r²SCAN molecular dynamics run on TiN(100) surface without adsorbates, one impact of a neutral 50 eV Ar atom, incident at 75° from the normal, on a line that passes 1.24 Å from N at the top and 1.97 Å from Ti 0.2 Å below the top, slab at 0 K (remark: not checked against measurements; one trajectory, not a mean) finished: kinetic energy Ek of Ar after scattering from the surface = 43.74 eV, E_f/Ei of the scattered Ar = 87.5 %, outgoing angle of the reflected argon atom with respect to the surface normal = 75 °, angle between the incoming and outgoing velocity vectors of the reflected argon = 30 °